First-principles data

[HISS] O interstitial in amorphous In-Ga-Zn-O (In:Ga:Zn = 1:3:2), site hosting a peroxo group at defect charge 0, one O having Ga and Zn neighbors at 1.96 and 2.13 Å respectively, its partner two Ga at 1.94 and 2.19 Å (remark: a learned potential made the glass; not checked against measurements, and a related check on crystals missed; a single hole may be bound too weakly; one site in one model): (−1/0) acceptor level below the conduction band = 0.74 eV, (−2/−1) double acceptor level below the conduction band = 2.23 eV, (−1/0) acceptor level above the valence band = 2.95 eV, (−2/−1) double acceptor level above the valence band = 1.45 eV